Formula & Symmetry & Theory & Remark & Electron effective mass [m_0] \\
\hline
LuCsS$_{2}$O$_{8}$ & P-3m1 & DFT-PBEsol & - & 0.74 \\
Pb$_{3}$MgSeTe$_{3}$ & R3m & HLE17 & - & 0.62 \\
potassium sodium vanadium oxide (K$_{2}$NaVO$_{8}$) & I-42m & LDA+U & - & 3.48 \\
HfSn2S3Se3 & P3m1 & rSCAN & - & 0.45 \\
Sr3Sc2O5Te & P4/mmm & M11-L & - & 0.54 \\
ZnNa$_{2}$GeTe$_{4}$ & I-4 & DFT-PBEsol & - & 1.18 \\
LiYCl4 & C2/m & rVV10 & doubtful & 1.13 \\
rubidium yttrium tin bromide (RbYSnBr$_{6}$) & P312 & DFT-PBEsol & - & 1.50 \\